Simulation summary

Formula; Case; Theory; Remark; Infrared intensity (per cell, field normal to the surface) [km/mol]
amorphous SiO2 with 4.1 OH per nm²; band of the C-H stretch of CH bonded to two C (5 modes per cell) at the reacting site after the step O-H* + SiPh(OMe)3 → O-SiPh(OMe)2* + MeOH, 1.5 nm² cell; PBEsol; "not checked against measurements; one small patch, and a learned potential made the glass; the product may have lower forms"; 0.7